DFT results

Task: estimate the r2SCAN+rVV10 result for a perovskite-type SrTiO3/SrHfO3 superlattice with (110) interfaces (cation planes per layer: 1 and 1, stress: zero, space group: P21, axes: pseudocubic with a ≤ b) (remark: this method missed its lab check; the cell is polar, so this may be a frozen ferroelectric's response; omits the quantum motion that keeps real SrTiO3 non-polar).
Answer: soft-mode frequency along a 83 cm-1, soft-mode frequency along b 139 cm-1, soft-mode frequency along c 136 cm-1, soft-mode share of the ionic permittivity along a 0.10, soft-mode share of the ionic permittivity along b 0.13 and soft-mode share of the ionic permittivity along c 0.21

Q: What does ωB97M-V//ωB97X-D3(BJ) give for gaseous Sn(hmds) (name: (bis(trimethylsilyl)amido)tin) (remark: not checked against measurements)?
A: The vertical ionization energy is 6.11 eV, the adiabatic ionization energy is 5.72 eV, the vertical electron affinity is 0.76 eV, the adiabatic electron affinity is 1.08 eV and the anion vertical detachment energy is 1.26 eV.

Task: estimate the PBEsol (partly with r2SCAN force constants) + T-matrix result for interstitial Zn in C (space group Fd-3m) (neutral) (remark: not checked against measurements; from a small supercell, whose images affect the defect strongly).
Answer: resonant phonon-scattering frequency 6.9 THz

Q: What does DD-PBE0 on HSE06 geometries give for a Zn vacancy adjacent to Hf at the In position in InGaZnO4 (space group P2/m) (Ga and Zn ordered in rows, charge 0, spin 1/2, on the In site with 6 O at a mean 2.19 Å, about C1 symmetry, nucleus: Zn with 4 O at 1.97 to 1.99 Å, 1.99 Å from the atom with the most spin) (remark: this charge is never the stable one; the isotropic part lacks core polarization)?
A: The isotropic ⁶⁷Zn hyperfine coupling a is -15.5 MHz and the axial ⁶⁷Zn hyperfine coupling b (A∥ = a + 2b) is -1.15 MHz.

Q: What does ωB97M-V/SMD//B3LYP-D4 give for the first intermediate in the aqueous oxidation of the Si-P bond of SiH2(OH)-PH2 (a cluster model of phosphorus-doped silicon) by H2O2 (3 further explicit waters, etchant at 1 mol/L, multistep oxidation; at this point: adduct)?
A: The Si-P Wiberg bond order (bond to the leaving group) is 0.86, the intrinsic atomic orbital charge on the central Si is 1.03 e and the intrinsic atomic orbital charge on the leaving P is -0.22 e.

Q: What does r2SCAN meta-GGA give for an O atom (neighbours Ga at 1.86 Å (which has 4 O), Ga at 1.91 Å (4 O), Ga at 1.94 Å (3 O); 2.65 Å from the defect) at an O vacancy (charge +1; the missing O was bonded to 2 In and 1 Ga; nearest metals Ga at 1.8 Å, In at 2.5 Å, In at 2.5 Å, Zn at 2.9 Å and Ga at 3.0 Å) in amorphous In-Ga-Zn-O (In:Ga:Zn = 2:3:1) (remark: not checked against measurements; a learned potential made the glass; it may ionize in a larger cell; this form is never the stable one in HSE06)?
A: The isotropic ¹⁷O hyperfine coupling is -77.9 MHz, the principal ¹⁷O hyperfine value (smallest in size) is -69.7 MHz, the principal ¹⁷O hyperfine value (middle in size) is -69.9 MHz and the principal ¹⁷O hyperfine value (largest in size) is -93.9 MHz.

Q: What does rev-vdW-DF2 on r2SCAN+rVV10 geometries give for the reaction Ti-O + HF → Ti-F + H-O of one molecule with one Ti-O bond in amorphous phase of TiO2 (single typical site: bond length 2.17 Å, Ti under attack with 6 O neighbors, departing O with 3 Ti neighbors and angles to the bond of 102° and 112°) (remark: the same calculation in r2SCAN+rVV10 missed its lab check on reaction energies; a learned potential made the glass; other bonds change too; the search is unsure in glasses with a metal; the molecule splits at another bond first; the attacked bond doesn't fully break)?
A: The reaction energy (from the free gas and the empty glass, negative if favourable) is 0.37 eV.

Task: estimate the ωB97M-V/SMD//B3LYP-D4 with no outer waters result for the [In(CH4N2O)(H2O)5]3+ cation in aqueous media (octahedral, singlet, ligand bound by 1 carbonyl O; ligand, in any protonation state: urea).
Answer: intrinsic atomic orbital charge on In 1.74 e, intrinsic atomic orbital charge on the urea ligand 0.26 e, mean intrinsic atomic orbital charge per water ligand 0.20 e and intrinsic atomic orbital charge on the most positive H 0.451 e

Q: What does rev-vdW-DF2 give for a parallel bilayer of H-WTe2 on H-MoTe2 in AbA AbA stacking (atomic planes listed from the bottom, A/B/C for anions, layers strained to share one in-plane unit cell) (remark: not checked against measurements)?
A: The electrostatic potential step (vacuum above minus below) is 21.4 mV.

Q: What does r2SCAN-D4//ωB97X-D3(BJ) give for the gas-phase dissociation WO2S → WO2 + S (remark: not checked against measurements)?
A: The bond dissociation energy at 0 K is 4.64 eV.

Q: What does r2SCAN+rVV10 give for RuCp2 adsorbed on Ir(111), with a quarter layer of O in fcc hollows (2×2) (adsorbed as the whole molecule, 0.98 per square nanometre) (remark: partly dissociated, with a bond stretched by over 18%)?
A: The net Bader charge on the adsorbate is 0.38 e and the work function change on adsorption is -2.11 eV.

Task: estimate the optB88-vdW//rev-vdW-DF2 result for the reaction RuCp2* → Ru(Cp)* + (Cp)* on Ru(10-11) (remark: this method puts whole depositions too far uphill).
Answer: reaction energy (each species adsorbed separately) -2.98 eV

Task: estimate the HSE06 ΔSCF on r2SCAN+rVV10 geometries result for an Al atom (in CH3Al; bonded to C, and to 2 O of the surface) of the adsorbed product of the step O-AlMe2* + H → O-AlMe* + CH4 (earlier: AlMe3 monomer binds at O-H and loses Me as CH4) on OH-terminated α-cristobalite SiO2(101) bearing 4.9 single Si–OH groups per square nanometer (areal coverage of 0.61 per square nanometer) (remark: its lab check passed, but had no case like this; its calibration, in a metal, may not carry over; the product may have lower forms).
Answer: core-level Al 2p3/2 binding energy (from the vacuum level of the adsorbate-free surface, calibrated to one measured line) 79.47 eV

Q: What does RPBE ΔSCF on r2SCAN+rVV10 geometries give for an I atom (bonded to Hf, and to Ti of the surface; one of 4 alike) of intact adsorbed HfI4 on clean (100) surface of TiN (areal coverage of 0.86 per square nanometer) (remark: its lab check passed, but had no case like this)?
A: The core-level I 3d5/2 binding energy (from the Fermi level, calibrated to one measured line) is 620.23 eV.

Task: estimate the rev-vdW-DF2 result for an adlayer of MoCp on Si-terminated Mo3Si(110) (surface cell area 1.35 nm²) (remark: not checked against measurements; a forced packing, past saturation).
Answer: mean formation energy per adsorbate (5.2 per nm², against Mo(s), CH4(g) and H2(g)) 5.71 eV

Task: estimate the r2SCAN meta-GGA result for Ta in an interstitial position in diamond cubic Si (spin state with total moment 3 μB for defect charge +2 and 2 μB for defect charge +1) (remark: the spin is unsure; from an extrapolated curve; such barriers missed their lab check, and real ones can be far lower).
Answer: classical capture barrier from the configuration-coordinate curves (electron capture at charge +2) 1.41 eV

Q: What does rev-vdW-DF2 give for Ta in place of one Mo atom 5.0 Å below the Si-terminated tetragonal MoSi2(112) surface (remark: this method missed its lab check on pure metals)?
A: The substitution energy (Ta taken from solid Ta, Mo returned to solid Mo) is 0.51 eV.

Task: estimate the unimolecular rate theory on ωB97M(2)//PBE0-D3(BJ) result for gaseous Co(acac)3 (10 Pa in 100 Pa of N2, acac: acetylacetonate) (remark: the same calculation in ωB97M-V missed its lab check on main-group rates; the fastest channel needs a change of spin, so may be far slower).
Answer: log10 of an upper bound on the total one-step unimolecular decomposition rate in s⁻¹ (100 °C) -12.5, log10 of an upper bound on the total one-step unimolecular decomposition rate in s⁻¹ (200 °C) -4.9, log10 of an upper bound on the total one-step unimolecular decomposition rate in s⁻¹ (300 °C) 0.1, log10 of an upper bound on the total one-step unimolecular decomposition rate in s⁻¹ (400 °C) 3.5 and temperature at which an upper bound on the total one-step unimolecular decomposition rate reaches 0.01 s⁻¹ 255 °C

Task: estimate the rev-vdW-DF2//r2SCAN+rVV10 result for the reaction Ru(EtCp)(NC4H4) → Ru(EtCp)* + NC4H4* (Ru(EtCp)(NC4H4) = (ethylcyclopentadienyl)(pyrrolyl)ruthenium) on clean Co(0001) (0.84 nm² supercell) (remark: r2SCAN+rVV10 missed its lab check on barriers; from a constrained structure, not a true saddle).
Answer: transition-state energy (relative to the separated reactants) -1.82 eV

Task: estimate the LAK on r2SCAN geometries result for an O atom (bonded to 2 In and 2 Zn; 3.25 Å from the defect) at an O vacancy holding one H (charge +1; as H on metal; the missing O was bonded to 1 Ga and 2 Zn; nearest metals Ga at 1.8 Å, Zn at 2.0 Å, Zn at 2.3 Å, Zn at 2.9 Å and Zn at 3.2 Å) in amorphous In-Ga-Zn oxide (In:Ga:Zn = 5:1:3) (remark: such values missed their lab check; a learned potential made the glass).
Answer: quadrupole coupling C_Q of ¹⁷O 2.78 MHz

Q: What does r2SCAN+rVV10 give for the reaction Ga* + F* + Sn(acac)2(g) → Ga(acac)* + SnF(acac)(g) at a top Ga atom (originally bonded to 5 F) on amorphous-phase GaF3 (1.39 nm² surface cell) (remark: not checked against measurements; one site of one small amorphous model)?
A: The reaction energy of the ligand's uptake is -1.20 eV.

Q: What does r2SCAN + one-dimensional multiphonon theory with HSE06 coupling give for Ru on Ga's site in zinc-blende GaP (space group F-43m) (net spin 1 μB at charge 0 and 2 μB at charge -1) (remark: the spin is unsure; from an extrapolated curve; other routes probably dominate; such values missed their lab check badly, and real capture can be far faster)?
A: The direct multiphonon capture cross-section at 300 K (electron capture at charge 0) is 3.5e-20 cm².

Q: What does r2SCAN meta-GGA give for an O atom (bonded to 2 In and 1 Zn; to 3 In and 1 Zn without the defect; 3.89 Å from the defect) at interstitial H (charge +1; as a hydroxyl; nearest metals In at 2.6 Å, In at 2.7 Å, In at 2.8 Å, Ga at 2.8 Å and In at 2.9 Å) in amorphous In-Ga-Zn-O (In:Ga:Zn = 3:1:2) (remark: not checked against measurements; a learned potential made the glass; without the cell's charged background, about 0.2 eV higher per unit of positive charge; with the core hole its sign may differ)?
A: The initial-state O 1s binding-energy shift (relative to its element's mean in the defect-free film) is -0.87 eV and the initial-state O 1s binding-energy shift (relative to the same atom without the defect) is -0.78 eV.

Q: What does harmonic transition-state theory on RPBE//rev-vdW-DF2 give for CH3CH2CH2CH(a) → CH3CH2CH2C(a) + H(a) on the Si-terminated (10-12) face of NbSi2?
A: The log10 of the forward rate constant in s⁻¹ (200 °C) is 7.4, the log10 of the forward rate constant in s⁻¹ (300 °C) is 8.4, the log10 of the forward rate constant in s⁻¹ (400 °C) is 9.1 and the log10 of the backward rate constant in s⁻¹ (300 °C, per site at unit coverages) is 5.5.